Simulation summary

Task: estimate the RPBE//rev-vdW-DF2 result for *RuO(OH) → *RuO2 + *H over Ru(0001).
Answer: forward activation barrier from the adsorbed reactant 1.03 eV

Task: estimate the optB88-vdW//rev-vdW-DF2 result for the surface reaction CH(a) → C(a) + H(a) on the Mo(111) facet (remark: the same calculation in rev-vdW-DF2 missed its lab check).
Answer: forward activation barrier from the adsorbed reactant 0.84 eV

Task: estimate the RPBE//rev-vdW-DF2 result for the reaction CH3CC* → CH3C* + C* on Ir(111) (remark: the saddle has no imaginary mode on a rigid slab; the barrier may be too low, as DFT didn't follow the whole path).
Answer: forward activation barrier from the adsorbed reactant 0.77 eV

Task: estimate the optB88-vdW//rev-vdW-DF2 result for the reaction SiFN(CH3)2* → N(CH3)2* + SiF* on Si-terminated tetragonal MoSi2(112) (remark: the same calculation in rev-vdW-DF2 missed its lab check; the surface itself rearranges).
Answer: forward activation barrier from the adsorbed reactant 0.24 eV